Calculated properties

1. rhombohedral S2TlY (R-3m): GLLB-SC conduction-band effective mass 0.94 m_e
2. monoclinic AlGa2N6Sc3 (Cm), at 16 GPa: r²SCAN+D3(BJ) conduction-band effective mass 0.69 m_e
3. rhombohedral CuK5Sb2 (R-3m), +2.4% biaxial strain in the (0001) plane: r²SCAN+D3(BJ)-ATM conduction-band effective mass 0.22 m_e
4. As3SbSeTe5 (Cm): PBE conduction-band effective mass 0.11 m_e
5. monoclinic IrO4Ta (P21/c), at 10 GPa: r²SCAN+D3(BJ)-ATM conduction-band effective mass 0.84 m_e
6. orthorhombic GeO8Si3 (Immm), +1.5% shear strain between [010] and [001]: PBE conduction-band effective mass 0.39 m_e
7. Ta3SbO10 (Pm), -1.6% uniaxial strain along [100]: PBEsol (remark: doubtful) conduction-band effective mass 1.20 m_e
8. hexagonal AlInO3 (P63/mmc): r2SCAN conduction-band effective mass 0.29 m_e
9. NaCl-type calcium selenide, +1.5% uniaxial strain along [110]: PBEsol (remark: doubtful) conduction-band effective mass 0.38 m_e
10. monoclinic InN2Sc (C2/c): WC conduction-band effective mass 0.20 m_e
11. Mo2S3Se, 2D slab: GLLB-SC conduction-band effective mass 0.50 m_e
12. rhombohedral Li2O6SbTa (R3): PBEsol+U conduction-band effective mass 0.71 m_e